| Compound | System | Theory | Remark | net unpaired spin inside the atomic Voronoi polyhedron [electrons] |
|---|---|---|---|---|
| silicon (Si) | Se–Pt complex (Se<sub>Si</sub>–Pt<sub>Si</sub>), charge +1, spin 1/2, about C1 symmetry, nucleus: Si with 4 Si at 2.35 to 2.36 Å, 5.97 Å from the atom with the most spin | PBEsol on HSE06 geometries | sensitive to the k-mesh | 0.015 |
| cubic indium oxide | Bi-on-In substitution (Bi<sub>In</sub>), charge +1, spin 1/2, on the In site with 6 O at a mean 2.19 Å, about C2 symmetry, nucleus: Bi with 6 O at 2.17 to 2.25 Å, part of the defect and with the most spin | DD-PBE0 on HSE06 geometries | - | 0.188 |